SiO2 (amorphous, 4.1 surface OH per nm²), C atom (bonded to 3 H and In; C-In 2.16 Å) of intact adsorbed InMe3, adsorbed at an areal density of 0.69/nm² by r2SCAN on r2SCAN+rVV10 geometries (remark: one small patch, and a learned potential made the glass; the surface is metastable, as it has a lower form) => ground-state Bader charge of C -0.40 e, atoms-in-molecules (AIM) charge on C with the core vacancy present and its charge counted -1.24 e, adsorbate's uptake of Bader electrons in response to core ionisation (overstates the charge transfer) 0.07